Calculated properties

Formula, Space group, Case, Theory, Remark, Result
MoBr₄* + H* → MoBr₃* + HBr* on the Si-terminated (101̄1) surface of hexagonal MoSi₂, -, -, r²SCAN+rVV10//rev-vdW-DF2, "the same calculation in rev-vdW-DF2 missed its lab check; the surface itself rearranges; only an estimate, as no saddle converged; further bonds break past the saddle", activation barrier with respect to the separately adsorbed reactants 1.90 eV
TiSi2, Cmcm, "free-standing 2.93 nm thick (010) film, 21 atomic layers, both faces Si-terminated and cut 1.99 Å above the next Ti layer", DFT (r2SCAN), this method missed its lab check on elements' work functions, work function 5.22 eV
monoclinic HfO2, P21/c, "F on O's site next to S on O's site, charge 0, spin 1/2, on the O site with 3 Hf at a mean 2.08 Å and the O site with 3 Hf at a mean 2.08 Å, about C1 symmetry, nucleus: Hf with 6 O at 2.03 to 2.32 Å and 1 S at 2.40 Å, 4.45 Å from the atom with the most spin", r²SCAN on HSE06 geometries, "hardly checked against measurements for such a metal; this charge is never the stable one; the orbital term is left out, and may be large; the isotropic part lacks core polarization", ¹⁷⁷Hf Fermi contact hyperfine interaction 9.92 MHz; ¹⁷⁷Hf anisotropic hyperfine parameter b (A∥ = a + 2b) 0.44 MHz
the reaction MoCp(CO)2(NO)* → Mo(cyclo[CCHCHCHCH])(CO)2(NO)* + H* on Mo(321) precovered with 10.8 H per nm², -, 1.67 nm² cell, r²SCAN+rVV10//rev-vdW-DF2, the same calculation in rev-vdW-DF2 missed its lab check on clean surfaces' barriers, "ETS relative to the gas-phase reactant -3.80 eV; transition-state destabilization relative to the clean surface, both energies referenced to the gas (positive = less stable) 1.95 eV"
reaction Co(tmeda)Cl2* → CoCl2* + tmeda* on Co/Si-terminated CoSi(100) precovered with 14.1 Si per nm², -, "1.56 nm² cell, tmeda: tetramethylethylenediamine", r²SCAN+rVV10//rev-vdW-DF2, "the same calculation in rev-vdW-DF2 missed its lab check on clean surfaces' barriers; the surface itself rearranges; an adsorbed state may be short-lived; a lower path, on which other bonds change too, may exist; only an estimate, as no saddle converged; the slab's lower magnetic state isn't used; further bonds break past the saddle", barrier height from the adsorbed reactant to the transition state 1.08 eV
a-AlOF, -, "ligand transfer F* + BBr3 → Br* + BFBr2, which hands Br to a top Al atom (originally bonded to 4 F and 2 O), 1.39 nm^2 surface supercell", RPBE//r²SCAN+rVV10, r2SCAN+rVV10 missed its lab check on barriers; a lower path may exist; includes a rearrangement after desorption; one site of one small amorphous model; the saddle may be that of another motion; the starting site has a lower form, "overall barrier height with desorption, max(Ej − Ei) for state j after state i 1.49 eV"
α-cristobalite SiO₂(101) surface with 4.9 single silanol groups per nm², -, "band of the Zn-O stretch of O bonded to Hf and Zn (mixed with the bend of OH bonded to Hf and Si; the lower in wavenumber of 2 such; one mode per cell) at the reacting site after the step Hf-O-H* + ZnEt2 → Hf-O-ZnEt* + C2H6 (earlier: HfCl4 binds at O-H and loses Cl as HCl, then H2O replaces the grafted group's Cl with OH, releasing HCl (three times)), supercell cross-section 1.6 nm²", rev-vdW-DF2, "not checked against measurements; the product may have lower forms; less sure, as it couples to atoms that were held", absolute IR intensity A per cell (E-field perpendicular to the surface) 26 km/mol
Pca2_1 ZrO₂ (100) slab in vacuum (6 cation layers), -, "polarization along c, 1×2 supercell of 51 Å², unpassivated, 1 Nb on Zr sites and 1 N on O sites, dopants in the first subsurface cation layer", r²SCAN on r²SCAN+rVV10 geometries, the same calculation in r2SCAN+rVV10 missed its lab check; the doped film is only metastable with the dopants in the middle, "Nb segregation energy relative to the central layer of the film, negative for favorable segregation -0.153 eV per Nb"
"amorphous mixed oxide of indium, gallium and zinc in the atomic proportions 3:2:1", -, "Ga atom (neighbours O at 1.80, 1.82, 1.88 and 1.95 Å; nearest metal In at 2.98 Å; 2.46 Å from the defect) at interstitial H (charge +1; as a hydroxyl; nearest metals Ga at 2.5 Å, In at 2.6 Å, In at 2.7 Å, In at 2.8 Å and In at 2.8 Å)", LAK ΔSCF on r²SCAN geometries, "not checked against measurements; a learned potential made the glass; without the cell's charged background, about 0.2 eV higher per unit of positive charge", "Ga 2p chemical shift in binding energy, referenced to the average of all Ga sites in the defect-free film 0.37 eV"
HfZrO₄, Pc, "Mg_Hf-N_O, polar orthorhombic phase, Hf and Zr in alternate (001) planes, charge +2, spin 1/2, on the O site with 2 Hf and 1 Zr at a mean 2.11 Å, about C1 symmetry, nucleus: O with 1 N at 1.34 Å, 1 Mg at 2.09 Å, 1 Zr at 2.39 Å and 1 Hf at 2.89 Å, 1.34 Å from the atom with the most spin", hybrid DFT (HSE06), -, p-orbital spin population in the atom's PAW sphere 0.156 electrons
low-density amorphous structure of InGaZnO₄ at 5.24 grams per cubic centimetre, -, "O atom (bonded to 1 In and 2 Ga; 2.74 Å from the defect) at an O vacancy with one H 2.4 Å away (charge -1; as H on metal; the missing O was bonded to 1 Ga and 2 Zn; the metals nearest to the vacant site are Zn at 1.5 Å, Ga at 1.6 Å, Zn at 1.6 Å, Zn at 3.5 Å and Ga at 3.6 Å)", DFT (r2SCAN), "such values missed their lab check; a learned potential made the glass; metals trap two of the electrons, and in HSE06 such forms are almost never as stable as charge +1", oxygen-17 quadrupolar coupling C_Q 5.65 MHz; electric-field-gradient (EFG) asymmetry η 0.73
bare 2×2 adatom–rest-atom reconstructed (111) face of Si, -, "Cl atom (bonded to Si of the surface) of reacted SiCl4 (split into Cl3Si (on Si) and Cl (on Si)), θ = 0.65 nm⁻²", PBEsol ΔSCF on r²SCAN+rVV10 geometries, "its lab check passed, but had no case like this; the real surface's full reconstruction is left out; other products may be lower", "EB(Cl 2p3/2) (adsorbate-free surface E_vac = 0, calibrated to one experimental line) 203.68 eV"